DFT results

tetragonal Hf3Sn (I4/mmm, No. 139) / r²SCAN / Hf 5d partial density of states at the Fermi level per eV per Hf atom: 0.63 / Sn 5s partial density of states at the Fermi level per eV per Sn atom: 0.009 / Sn 5p partial density of states at the Fermi level per eV per Sn atom: 0.16
tetragonal MgBeSn2P4 (I-4, No. 82), 119Sn Mössbauer effect / r²SCAN / average isomer shift relative to CaSnO3 or SnO2: 1.61 mm/s
C4H8Br2CuN2O4 (C2/c) / r2SCAN+rVV10 / ⟨q_Bader⟩(N): -0.71 e / ⟨q_Bader⟩(H): 0.42 e / ⟨q_Bader⟩(Cu): 1.08 e / ⟨q_Bader⟩(C): 0.48 e / ⟨q_Bader⟩(O): -0.94 e / ⟨q_Bader⟩(Br): -0.58 e
orthorhombic Sc2Mg5Al (Amm2, No. 38) / r²SCAN / Sc 3d partial density of states at the Fermi level per eV per Sc atom: 1.41 / Al 3p partial density of states at the Fermi level per eV per Al atom: 0.29
tetragonal Cs4OsO4 (I4/m, No. 87) / r²SCAN / electron effective mass in the ab plane: 13 m_e
monoclinic C12H9ClN2O4S (Cc, No. 9) / r2SCAN+rVV10 / E(VB) − E(VB−1): 0.00 eV
rhombohedral LaHf2Zn9 (R-3m, No. 166) / r²SCAN / EFG V_zz (La): -2.66 ×10²¹ V/m² / asymmetry parameter η of the La EFG tensor: 0.00 / La quadrupolar coupling constant C_Q (absolute value): 13.2 MHz / highest zero-field quadrupole resonance frequency of the La nuclei: 2.83 MHz / EFG V_zz (Hf): 6.35 ×10²¹ V/m² / asymmetry parameter η of the Hf EFG tensor: 0.00
orthorhombic MnPd3Zn (Cmcm, No. 63) / r²SCAN / Drude plasma frequency: 4.35 eV / RMS Fermi velocity: 6.35 ×10⁵ m/s / λ × ρ_0: 17.7 ×10⁻¹⁶ Ω m² / smallest intraband plasma frequency: 4.10 eV / ω_p,max: 4.76 eV / ρλ product along the best axis: 15.4 ×10⁻¹⁶ Ω m²
hexagonal Y3Co4Al12 (P6_3/mmc, No. 194) / r²SCAN / ⟨q_Bader⟩(Y): 1.43 e / ⟨q_Bader⟩(Co): -3.46 e / ⟨q_Bader⟩(Al): 0.80 e
tetragonal YAuGa3 (I4mm, No. 107) / r²SCAN / density of states at the Fermi energy including spin-orbit interaction: 0.18 per eV per atom
monoclinic HgIn2ICl (C2/m, No. 12) / r2SCAN+rVV10 / band center ε_5p − E_VBM of occupied I states: -2.79 eV / number of 3p electrons per chlorine atom in filled states: 5.4 / band center ε_3p − E_VBM of occupied Cl states: -3.94 eV
orthorhombic IOF3 (P2_12_12_1, No. 19) / r2SCAN+rVV10 / EFG V_zz (I): -68.9 ×10²¹ V/m² / asymmetry parameter η of the I EFG tensor: 0.05 / I quadrupolar coupling constant C_Q (absolute value): 1146 MHz / highest zero-field quadrupole resonance frequency of the I nuclei: 344 MHz / EFG V_zz (O): 17.2 ×10²¹ V/m² / asymmetry parameter η of the O EFG tensor: 0.22